Relaxed structures from a DFT study of Si on C's site at the Si core of the 90° Shockley partial in SiC (F-43m)

They can include metastable forms and reference structures, such as a clean host or a free molecule. Learned potentials proposed many of the starting structures, and made any amorphous part.

The defect in the dipole's cell (C287Si289), relaxed in r2SCAN:
576
Lattice="15.0888 -15.1411 0.0158 16.9147 15.1411 -0.0209 0 0 12.3218" pbc="T T T"
C 12.055 -10.425 0.009
Si 19.137 -9.724 0.008
C 8.445 -7.894 0.016
C 13.825 -7.891 0.006
C 19.132 -7.855 0.007
Si 10.247 -7.263 0.009
Si 15.608 -7.255 0.005
Si 20.902 -7.24 0.011
C 10.281 -5.357 0.006
C 20.926 -5.37 0.009
Si 22.7 -4.78 0.023
Si 6.612 -4.709 0.009
Si 12.096 -4.732 0.003
Si 17.432 -4.73 0.002
C 22.755 -2.896 0.022
C 27.848 -2.921 0.004
C 6.561 -2.806 0.001
Si 8.459 -2.368 0.001
C 16.261 2.208 -0.006
C 27.267 2.152 0.001
C 10.977 2.282 -0.002
Si 7.573 2.933 -0.004
Si 12.765 2.864 -0.001
C 12.835 4.737 0.004
C 18.145 4.732 -0.003
C 23.547 4.678 0.026
C 7.572 4.792 -0.004
Si 25.351 5.321 0.002
Si 9.339 5.384 0
Si 14.608 5.361 0
Si 19.944 5.352 0.001
C 9.337 7.24 0.003
C 14.626 7.243 0.004
C 19.965 7.251 -0.001
Si 11.102 7.848 0.021
Si 16.394 7.88 -0.003
Si 21.757 7.882 0.004
C 11.082 9.712 0.046
C 16.363 9.768 -0.008
C 21.738 9.786 -0.007
Si 12.829 10.351 0.003
Si 18.129 10.405 -0.012
Si 23.541 2.753 0.062
Si 24.526 -2.323 0.168
C 25.059 -0.5 0.603
C 26.593 -0.497 1.312
C 13.051 -12.942 1.542
Si 14.81 -12.299 1.544
C 14.737 -10.41 1.547
C 20.017 -10.337 1.543
Si 16.502 -9.768 1.548
C 16.49 -7.883 1.546
C 21.771 -7.869 1.548
Si 12.933 -7.265 1.548
Si 18.258 -7.241 1.548
C 12.974 -5.367 1.547
C 18.292 -5.361 1.544
Si 14.777 -4.735 1.543
Si 20.066 -4.743 1.547
C 20.151 -2.861 1.537
C 3.832 -2.818 1.543
C 14.886 -2.844 1.539
Si 11.325 -2.188 1.531
Si 16.699 -2.205 1.532
Si 5.615 -2.137 1.539
C 22.172 -0.379 1.485
C 5.207 -0.259 1.502
C 11.609 -0.297 1.523
C 16.94 -0.319 1.512
Si 3.42 0.345 1.512
Si 13.436 0.326 1.527
Si 18.76 0.312 1.49
Si 30.175 0.307 1.504
C 3.243 2.237 1.525
C 13.609 2.212 1.535
C 18.954 2.2 1.522
Si 26.268 2.721 1.549
Si 15.401 2.843 1.534
Si 20.789 2.804 1.529
Si 4.952 2.946 1.531
C 15.48 4.73 1.539
C 20.842 4.708 1.539
C 26.243 4.658 1.537
C 10.203 4.771 1.55
Si 6.69 5.418 1.534
Si 11.972 5.366 1.55
Si 17.264 5.364 1.537
C 22.667 7.246 1.547
C 17.286 7.255 1.537
Si 13.743 7.865 1.546
Si 19.069 7.888 1.536
C 13.715 9.744 1.546
C 19.044 9.784 1.53
Si 15.464 10.39 1.532
Si 20.825 10.427 1.53
C 15.375 12.277 1.518
Si 17.114 12.928 1.515
C 16.892 14.819 1.507
Si 11.133 -9.817 1.552
C 11.135 -7.904 1.553
Si 23.544 -7.286 1.554
Si 7.547 -7.246 1.559
C 23.542 -5.439 1.559
C 7.559 -5.316 1.55
Si 25.293 -4.837 1.624
Si 9.394 -4.723 1.56
C 9.459 -2.832 1.556
Si 21.926 -2.267 1.551
Si 26.969 -2.332 1.551
C 8.394 2.374 1.607
Si 10.162 2.907 1.568
Si 22.651 5.323 1.565
C 11.983 7.234 1.558
C 25.266 -2.994 1.713
C 24.382 2.105 1.653
Si 23.921 0.232 1.865
Si 8.093 0.592 2.093
C 19.546 -0.33 3.049
C 29.282 -0.34 3.004
Si 21.34 0.271 3.014
Si 27.404 0.26 2.958
Si 5.988 0.53 3.006
C 15.711 -12.928 3.084
Si 17.455 -12.28 3.088
C 12.052 -10.433 3.088
C 17.39 -10.397 3.088
Si 13.833 -9.789 3.086
Si 19.14 -9.741 3.094
C 8.445 -7.896 3.097
C 13.826 -7.895 3.086
C 19.127 -7.873 3.089
Si 10.247 -7.259 3.099
Si 15.608 -7.257 3.085
Si 20.891 -7.258 3.089
C 15.649 -5.368 3.082
C 20.902 -5.404 3.087
C 10.277 -5.348 3.105
Si 22.67 -4.839 3.092
Si 12.092 -4.723 3.088
Si 17.432 -4.729 3.082
Si 6.661 -4.644 3.088
C 22.678 -3.014 3.087
C 27.853 -2.905 3.098
C 12.182 -2.824 3.084
C 17.538 -2.844 3.075
C 6.66 -2.667 3.079
Si 2.88 -2.196 3.077
Si 14.03 -2.197 3.08
Si 19.326 -2.217 3.073
Si 8.618 -2.127 3.104
C 2.631 -0.303 3.071
C 14.287 -0.312 3.062
Si 0.825 0.323 3.063
Si 10.894 0.34 3.119
Si 16.096 0.323 3.057
C 11.006 2.233 3.093
C 16.274 2.211 3.067
C 21.654 2.158 3.092
C 27.243 2.157 3.061
C 5.795 2.383 3.079
Si 18.077 2.841 3.066
Si 29.032 2.811 3.057
Si 12.78 2.851 3.088
Si 7.538 3.018 3.12
C 12.84 4.733 3.088
C 18.153 4.735 3.073
C 23.544 4.677 3.126
C 7.56 4.852 3.094
Si 25.352 5.318 3.085
Si 9.335 5.413 3.085
Si 14.612 5.36 3.082
Si 19.952 5.357 3.078
C 14.628 7.243 3.084
C 9.336 7.263 3.085
C 19.977 7.264 3.076
Si 11.106 7.85 3.103
Si 16.396 7.881 3.078
Si 21.773 7.903 3.082
C 11.093 9.701 3.128
C 16.364 9.769 3.073
C 21.769 9.829 3.071
Si 12.83 10.357 3.092
Si 18.13 10.406 3.068
C 18.036 12.296 3.056
Si 14.47 12.913 3.05
C 9.148 -0.306 3.246
Si 23.53 2.754 3.182
Si 24.359 -2.346 3.265
C 23.846 -0.512 3.727
C 22.305 -0.498 4.4
C 26.736 -0.383 4.543
C 13.038 -12.945 4.617
Si 14.805 -12.303 4.622
C 14.733 -10.414 4.626
C 20.02 -10.345 4.643
Si 11.153 -9.796 4.632
Si 16.499 -9.771 4.627
C 11.148 -7.896 4.632
C 16.488 -7.885 4.626
C 21.769 -7.85 4.638
Si 12.94 -7.26 4.626
Si 23.544 -7.272 4.643
Si 7.548 -7.239 4.636
Si 18.254 -7.243 4.627
C 12.982 -5.365 4.623
C 18.287 -5.366 4.624
C 23.545 -5.419 4.645
C 7.558 -5.305 4.633
Si 20.06 -4.755 4.624
Si 14.781 -4.732 4.621
C 20.137 -2.883 4.618
C 3.834 -2.814 4.614
C 14.892 -2.842 4.615
Si 21.908 -2.323 4.608
Si 26.964 -2.274 4.628
Si 11.35 -2.162 4.649
Si 16.7 -2.201 4.614
Si 5.616 -2.139 4.604
C 16.932 -0.315 4.603
C 5.305 -0.249 4.581
Si 3.477 0.35 4.601
Si 13.487 0.32 4.63
Si 18.737 0.318 4.593
Si 30.156 0.305 4.563
C 3.251 2.236 4.615
C 13.643 2.215 4.62
C 18.942 2.208 4.61
C 8.424 2.363 4.632
Si 15.421 2.846 4.614
Si 20.77 2.82 4.616
Si 26.338 2.801 4.634
Si 4.964 2.927 4.632
Si 10.195 2.941 4.626
C 15.492 4.735 4.619
C 20.836 4.721 4.623
C 26.28 4.703 4.62
C 10.213 4.798 4.616
Si 22.645 5.338 4.646
Si 6.682 5.44 4.629
Si 11.985 5.38 4.63
Si 17.272 5.366 4.616
C 11.989 7.244 4.639
C 17.292 7.258 4.617
C 22.666 7.257 4.628
Si 13.749 7.869 4.626
Si 19.073 7.889 4.616
C 13.721 9.743 4.625
C 19.047 9.787 4.608
Si 15.467 10.396 4.612
Si 20.828 10.43 4.609
C 15.377 12.285 4.596
Si 17.118 12.931 4.593
C 16.893 14.822 4.572
Si 25.303 -4.823 4.683
Si 9.382 -4.685 4.65
C 25.281 -2.972 4.737
C 9.427 -2.761 4.678
C 11.727 -0.306 4.652
C 24.556 2.139 4.738
Si 8.794 0.541 4.85
Si 24.99 0.258 4.95
Si 21.511 0.263 6.044
Si 19.338 -2.214 6.15
C 2.657 -0.304 6.148
C 19.631 -0.332 6.096
C 29.366 -0.343 6.119
Si 0.83 0.322 6.139
Si 16.104 0.323 6.148
Si 27.57 0.259 6.076
C 21.686 2.16 6.134
Si 18.136 10.411 6.149
C 18.045 12.303 6.137
Si 14.477 12.905 6.138
C 15.708 -12.928 6.162
Si 17.451 -12.281 6.166
C 12.057 -10.429 6.17
C 17.389 -10.393 6.167
Si 13.837 -9.786 6.169
Si 19.137 -9.725 6.169
C 8.446 -7.889 6.177
C 13.828 -7.892 6.167
C 19.131 -7.854 6.168
Si 10.249 -7.259 6.17
Si 15.609 -7.254 6.166
Si 20.898 -7.229 6.172
C 10.286 -5.352 6.167
C 15.65 -5.364 6.164
C 20.924 -5.362 6.17
Si 22.7 -4.777 6.184
Si 6.609 -4.696 6.169
Si 12.102 -4.731 6.164
Si 17.433 -4.727 6.163
C 22.755 -2.893 6.183
C 27.851 -2.917 6.164
C 6.537 -2.801 6.163
C 12.216 -2.846 6.161
C 17.541 -2.839 6.156
Si 2.893 -2.194 6.159
Si 8.34 -2.159 6.162
Si 14.046 -2.2 6.159
C 7.807 -0.298 6.159
C 14.327 -0.32 6.155
Si 6.076 0.385 6.155
Si 10.869 0.517 6.157
C 16.279 2.212 6.155
C 27.268 2.152 6.162
C 5.863 2.275 6.154
C 11.072 2.369 6.159
Si 18.077 2.845 6.152
Si 23.541 2.755 6.223
Si 29.045 2.82 6.15
Si 12.824 2.899 6.159
Si 7.567 2.975 6.157
C 18.152 4.736 6.158
C 23.547 4.68 6.187
C 7.566 4.824 6.157
C 12.867 4.768 6.165
Si 25.351 5.324 6.163
Si 9.339 5.404 6.161
Si 14.628 5.379 6.161
Si 19.948 5.356 6.162
C 9.337 7.256 6.164
C 14.638 7.257 6.165
C 19.968 7.255 6.16
Si 11.104 7.858 6.182
Si 16.403 7.889 6.158
Si 21.758 7.888 6.165
C 11.084 9.72 6.207
C 16.37 9.777 6.153
C 21.738 9.792 6.154
Si 12.831 10.356 6.164
Si 24.526 -2.322 6.329
C 25.059 -0.5 6.764
C 26.593 -0.495 7.472
Si 8.792 0.542 7.468
C 9.426 -2.761 7.647
C 22.171 -0.377 7.647
C 13.054 -12.942 7.702
Si 14.813 -12.299 7.704
C 14.738 -10.411 7.707
C 20.019 -10.346 7.696
Si 11.134 -9.819 7.71
Si 16.502 -9.768 7.707
C 11.138 -7.91 7.707
C 16.49 -7.882 7.707
C 21.767 -7.854 7.707
Si 12.935 -7.267 7.708
Si 23.543 -7.28 7.716
Si 7.548 -7.238 7.719
Si 18.257 -7.239 7.708
C 12.979 -5.369 7.706
C 18.292 -5.359 7.705
C 23.542 -5.435 7.721
C 7.557 -5.305 7.707
Si 9.382 -4.685 7.683
Si 14.779 -4.734 7.704
Si 20.066 -4.741 7.71
C 20.15 -2.859 7.7
C 3.833 -2.814 7.71
C 14.892 -2.843 7.702
Si 21.925 -2.267 7.713
Si 26.969 -2.33 7.712
Si 11.349 -2.162 7.671
Si 16.703 -2.202 7.696
Si 5.615 -2.138 7.718
C 11.725 -0.306 7.663
C 16.946 -0.316 7.682
C 5.302 -0.249 7.728
Si 3.474 0.349 7.701
Si 13.485 0.32 7.68
Si 18.763 0.314 7.657
Si 30.183 0.307 7.661
C 3.249 2.236 7.687
C 13.641 2.215 7.697
C 18.957 2.202 7.687
C 8.424 2.364 7.682
Si 26.268 2.721 7.709
Si 15.419 2.846 7.696
Si 20.791 2.806 7.692
Si 4.963 2.927 7.675
Si 10.196 2.942 7.692
C 15.491 4.735 7.701
C 20.843 4.71 7.701
C 26.244 4.658 7.697
C 10.213 4.799 7.707
Si 22.652 5.326 7.726
Si 6.681 5.438 7.684
Si 11.985 5.381 7.705
Si 17.271 5.368 7.699
C 11.988 7.245 7.717
C 17.291 7.26 7.699
C 22.668 7.25 7.708
Si 13.748 7.873 7.706
Si 19.072 7.891 7.698
C 13.718 9.75 7.707
C 19.046 9.788 7.693
Si 15.468 10.395 7.693
Si 20.828 10.431 7.692
C 15.381 12.281 7.679
Si 17.121 12.93 7.676
C 16.907 14.821 7.66
Si 25.294 -4.834 7.786
C 24.381 2.105 7.814
C 25.266 -2.992 7.874
Si 23.92 0.232 8.026
C 9.148 -0.306 9.072
Si 27.403 0.26 9.117
C 15.711 -12.928 9.244
Si 17.455 -12.28 9.246
C 12.052 -10.433 9.248
C 17.39 -10.397 9.248
Si 13.833 -9.789 9.247
Si 19.14 -9.741 9.245
C 13.826 -7.895 9.247
C 19.127 -7.873 9.247
Si 10.247 -7.26 9.242
Si 15.608 -7.256 9.246
C 15.649 -5.368 9.244
C 10.277 -5.349 9.227
Si 12.092 -4.723 9.24
Si 17.432 -4.729 9.244
C 22.678 -3.014 9.249
C 12.182 -2.824 9.237
C 17.538 -2.844 9.239
C 6.66 -2.667 9.246
Si 2.879 -2.196 9.242
Si 14.03 -2.197 9.236
Si 19.326 -2.217 9.237
Si 8.617 -2.127 9.22
C 2.631 -0.303 9.231
C 14.286 -0.312 9.244
C 19.546 -0.33 9.216
C 29.282 -0.34 9.16
Si 0.824 0.323 9.221
Si 10.894 0.34 9.197
Si 16.096 0.323 9.232
Si 21.34 0.271 9.177
C 11.006 2.233 9.224
C 16.274 2.211 9.237
C 27.243 2.157 9.221
C 5.795 2.383 9.229
Si 18.077 2.841 9.232
Si 29.032 2.811 9.216
Si 12.78 2.851 9.232
Si 7.538 3.019 9.193
C 12.84 4.733 9.243
C 18.153 4.735 9.237
C 7.56 4.852 9.22
Si 25.352 5.318 9.245
Si 9.335 5.413 9.239
Si 14.612 5.36 9.239
Si 19.952 5.357 9.241
C 14.628 7.243 9.244
C 9.336 7.263 9.247
C 19.977 7.264 9.238
Si 16.396 7.881 9.239
Si 21.773 7.903 9.244
C 16.364 9.769 9.234
C 21.769 9.829 9.234
Si 18.13 10.406 9.23
C 18.036 12.296 9.22
Si 14.47 12.913 9.21
C 8.445 -7.896 9.255
Si 20.891 -7.258 9.252
C 20.902 -5.404 9.25
Si 22.67 -4.839 9.255
Si 6.661 -4.644 9.251
C 27.853 -2.905 9.259
Si 5.987 0.53 9.302
C 21.654 2.158 9.255
Si 23.53 2.755 9.343
C 23.544 4.677 9.287
Si 11.106 7.85 9.263
C 11.093 9.701 9.289
Si 12.83 10.357 9.253
Si 24.359 -2.346 9.426
C 23.846 -0.513 9.889
Si 8.091 0.593 10.221
C 22.307 -0.499 10.562
C 26.737 -0.384 10.703
Si 30.148 0.304 10.72
C 8.394 2.374 10.707
Si 10.162 2.907 10.75
C 16.877 14.82 10.725
C 13.035 -12.945 10.778
Si 14.803 -12.303 10.782
C 14.732 -10.413 10.787
C 20.018 -10.335 10.796
Si 11.151 -9.794 10.79
Si 16.499 -9.771 10.787
C 11.145 -7.891 10.787
C 16.487 -7.886 10.787
C 21.773 -7.864 10.797
Si 12.938 -7.258 10.786
Si 23.546 -7.277 10.805
Si 7.546 -7.246 10.796
Si 18.255 -7.245 10.787
C 12.977 -5.363 10.782
C 18.287 -5.368 10.785
C 23.545 -5.424 10.808
C 7.56 -5.316 10.79
Si 20.06 -4.757 10.787
Si 25.303 -4.826 10.844
Si 9.395 -4.724 10.773
Si 14.778 -4.733 10.782
C 20.138 -2.886 10.78
C 3.832 -2.819 10.781
C 9.459 -2.832 10.768
C 14.886 -2.843 10.778
Si 21.909 -2.324 10.77
Si 26.963 -2.275 10.789
Si 11.326 -2.188 10.79
Si 16.697 -2.203 10.777
Si 5.615 -2.137 10.783
C 5.207 -0.258 10.806
C 11.611 -0.297 10.793
C 16.926 -0.318 10.774
Si 3.422 0.346 10.788
Si 13.439 0.326 10.784
Si 18.734 0.317 10.759
C 3.244 2.238 10.777
C 13.611 2.212 10.782
C 18.94 2.206 10.775
Si 15.403 2.842 10.777
Si 20.769 2.819 10.779
Si 26.338 2.8 10.794
Si 4.953 2.948 10.776
C 15.481 4.73 10.781
C 20.835 4.719 10.785
C 26.279 4.703 10.78
C 10.203 4.77 10.773
Si 22.644 5.335 10.807
Si 6.691 5.42 10.779
Si 11.972 5.365 10.784
Si 17.266 5.362 10.778
C 11.983 7.232 10.799
C 17.287 7.254 10.778
C 22.664 7.253 10.788
Si 13.744 7.862 10.786
Si 19.07 7.886 10.778
C 13.717 9.737 10.786
C 19.044 9.783 10.771
Si 15.463 10.391 10.773
Si 20.825 10.426 10.771
C 15.372 12.281 10.757
Si 17.111 12.928 10.754
C 25.281 -2.974 10.898
C 24.556 2.139 10.899
Si 24.99 0.257 11.111
Si 21.512 0.261 12.205
Si 27.569 0.259 12.237
C 15.701 -12.928 12.322
Si 17.445 -12.276 12.327
C 17.389 -10.391 12.328
Si 13.836 -9.784 12.33
C 15.647 -5.366 12.324
C 12.199 -2.838 12.322
C 17.541 -2.842 12.317
Si 2.877 -2.196 12.32
Si 14.034 -2.207 12.32
Si 19.337 -2.216 12.311
C 2.583 -0.309 12.309
C 14.273 -0.321 12.316
C 19.633 -0.334 12.257
C 29.363 -0.344 12.28
Si 8.416 -0.177 12.319
Si 0.793 0.319 12.3
Si 16.079 0.319 12.309
Si 10.8 0.432 12.318
Si 5.981 0.477 12.315
C 21.686 2.158 12.295
C 5.83 2.328 12.315
Si 18.068 2.841 12.313
Si 29.043 2.822 12.311
C 18.034 12.294 12.298
Si 14.474 12.903 12.299
